Calculated properties

Ba2Sc2O5 in Pbam by r2SCAN → shear modulus 54 GPa, Young's modulus of elasticity 138 GPa
Cu4HfTe4 in P-43m by r2SCAN+rVV10 → shear modulus 26 GPa, Young's modulus of elasticity 70 GPa
Sr3Pt4In4 in Immm by r2SCAN → shear modulus 20 GPa, Young's modulus of elasticity 55 GPa
Ir1 Zr2 in I4/mcm, No. 140 by PBEsol → shear modulus 31 GPa, Young's modulus of elasticity 85 GPa